PBEsol run on Mn2Co2Ni2Au2N [Fmmm] finished: volume = 11.6 Å^3/atom
r2SCAN run on Rb2VSe5 [C2] (remark: not the ground state) finished: volume = 33.3 Å^3/atom